Simulation summary

barium aluminum oxide (Ba3AlO4) (Pnma)
functional: r²SCAN
electrons outside the atoms per formula unit: 0.28

InTa(PO4)2 (C2/m)
functional: r²SCAN
density: 4.26 g/cm³